First-principles data

When FeRu2(CO)6Cl6·8H2O (space group P-1) is calculated with r2SCAN+U+rVV10, the ⟨q_Bader⟩(Fe) is 1.57 e, the ⟨q_Bader⟩(Ru) is 1.16 e, the ⟨q_Bader⟩(H) is 0.62 e, the ⟨q_Bader⟩(C) is 1.12 e, the ⟨q_Bader⟩(O) is -1.21 e and the ⟨q_Bader⟩(Cl) is -0.60 e.

When ZnPtRuNb (space group I-4m2) is calculated with DFT-r2SCAN, the unscreened free-electron (Drude) plasma energy is 5.05 eV, the smallest principal Drude plasma energy ħω_p is 3.05 eV, the first (lowest) plasmon energy is 14.06 eV, the total solar absorptance of an opaque surface is 42 %, the daylight transmission at 10 nm thickness is 14 % and the width of the hyperbolic region is 0.55 eV.

We ran r2SCAN+rVV10 on SnSb2Te4 (space group Cmcm) and found that its reflectivity at 450 nm is 68 %, its reflectivity at 550 nm is 67 %, its reflectivity at 633 nm is 67 % and its reflectivity at 650 nm is 67 %.

We ran DFT-r2SCAN on NiHf2Sb (space group P2_1/m) and found that its C11 is 231 GPa, its C12 is 78.0 GPa, its C13 is 97.5 GPa, its C22 is 220 GPa, its C23 is 115 GPa and its C33 is 195 GPa.

We ran r2SCAN+U+rVV10 on MnZrF6 (space group C2/m) and found that its electron effective mass m* (in-plane) is 4.1 m_e, its electron effective mass for density of states calculations is 3.9 m_e, its conduction-band effective DOS at 300 K is 1.9e+20 per cm³, its gap to the next-higher conduction band in the same spin channel is 0.06 eV, its ΔE from CBM to opposite-spin CBM is 0.06 eV and its effective mass of holes is 2.2 m_e.

When ZnNiLa2C (space group P4/mmm) is calculated with DFT-r2SCAN, the width of the hyperbolic region is 0.00 eV and the mean interband ε″ (800–2500 nm) is 33.

We ran DFT-r2SCAN on Sn2GaMg9 (space group P4/mmm) and found that its average Bader volume of Mg is 10.2 Å3, its average Bader volume of Ga is 53.8 Å3 and its average Bader volume of Sn is 56.5 Å3.

When Cs3LaN18 (space group P-1) is calculated with DFT-r2SCAN, the C45 is 1.5 GPa, the C46 is 2.1 GPa and the C56 is -2.5 GPa.

We ran r2SCAN+rVV10 on GaIn2I8 (space group C2/m) and found that its electron effective mass for density of states calculations is 2.6 m_e, its conduction-band effective DOS at 300 K is 1.1e+20 per cm³, its gap to the next-higher conduction band in the same spin channel is 0.78 eV, its effective mass of holes is 5.6 m_e, its m*_DOS,h is 5.8 m_e and its hole effective density of states (Nv) at 300 K is 3.5e+20 per cm³.

When BiAg3 (space group Pmmn) is calculated with DFT-HSE06, the computed band-gap energy is 0.00 eV.

When RhZnRbF6 (space group Imma) is calculated with r2SCAN shifted to the HSE06 gap, the static refractive index n(0) is 1.58, the ε_∞ is 2.50, the refractive index at a wavelength of 589 nm is 1.60, the static electronic birefringence is 0.047, the Δn(589 nm) is 0.067 and the Abbe number V_d is 30.

When C28H28CoN2O6 (space group P-1) is calculated with r2SCAN+rVV10, the net spin moment is 0.05 μ_B/atom.

We ran DFT-r2SCAN on Y2Cr4Co3C3 (space group C2/c) and found that its 4d orbital population per Y atom (occupied states) is 2.2, its occupied Y 4d band center relative to the Fermi level is -2.83 eV, its 3d orbital population per Cr atom (occupied states) is 5.0, its occupied Cr 3d band center relative to the Fermi level is -2.31 eV, its 3d orbital population per Co atom (occupied states) is 7.7 and its occupied Co 3d band center relative to the Fermi level is -2.49 eV.

We ran DFT-r2SCAN on La8Sn5As (space group I-4) and found that its ⟨q_Bader⟩(La) is 1.37 e, its ⟨q_Bader⟩(Sn) is -1.83 e and its ⟨q_Bader⟩(As) is -1.79 e.

We ran DFT-HSE06 on NiCa2F6 (space group P4_2/mnm) and found that its computed minimum direct energy gap is 6.57 eV.

We ran r2SCAN+rVV10 on C12H10Cl3N2Sb (space group P-1) and found that its slope of E_g versus pressure is -69.1 meV/GPa, its computed change in band gap per unit volumetric strain is 0.90 eV, its computed V(∂E_g^dir/∂V) is 0.80 eV and its bulk modulus is 13.1 GPa.